Calculated properties

BaMnZnP2 (P4/nmm)
functional: DFT (r2SCAN)
calculated least direct gap: 0.22 eV

LiYBe2F8 (I-4m2)
functional: hybrid DFT (HSE06)
volume: 11.2 Å³ per atom

Bi2Ge2Te3Se2 (P-3m1)
functional: r2SCAN+D4
energy of formation: -0.20 eV per atom

HfSCl (Pmmn)
functional: r2SCAN+rVV10
density: 6.29 g/cm³
energy above competing phases: 28 meV/atom
cohesive energy: 5.60 eV/atom
states at Fermi level: 0.33 per eV per atom

Co2O(PO4) (P4122)
functional: DFT (r2SCAN)
density: 4.42 g/cm³
energy above competing phases: 16 meV/atom
cohesive energy: 5.15 eV/atom

ordered Ga0.25Al0.75As (I-42m)
functional: r2SCAN+rVV10
net moment: 0.00 μB per atom

CeLuPaO6 (Cmcm)
functional: r2SCAN+U
shear modulus: 87 GPa
Young's modulus: 230 GPa

Hg3TeI4 (P1)
functional: hybrid DFT (HSE06)
calculated least direct gap: 2.14 eV
density: 6.00 g/cm³
energy above competing phases: 4 meV/atom
experiment: Hg3TeI4 (cubic, F-43m): density = 7.03 g/cm³ (experimental; cell contents Hg2.48Te0.8I3.20)

AgHgNiCl6 (Pc)
functional: r2SCAN+rVV10
volume: 22.4 Å³ per atom

HfB (Pbam)
functional: DFT-PBE
energy of formation: -0.73 eV per atom
experiment: HfB (phase not stated): formation enthalpy = -47 kcal/mol (298 K)

LaO(OH) (P63mc)
functional: r2SCAN+D4
net moment: 0.00 μB per atom

CdTa2O6 (Cc)
functional: DFT (r2SCAN)
net moment: 0.00 μB per atom

RbBa2Cr2F11 (I4/mmm)
functional: r2SCAN+U
volume: 16.8 Å³ per atom

TaIrSi (Pnma), no spin
functional: DFT-PBE
energy of formation: -0.81 eV per atom

S3O3F8 (P1)
functional: r2SCAN+D4
calculated band gap: 4.18 eV

Ni(OH)F (Pmn21)
functional: r2SCAN+U
density: 4.55 g/cm³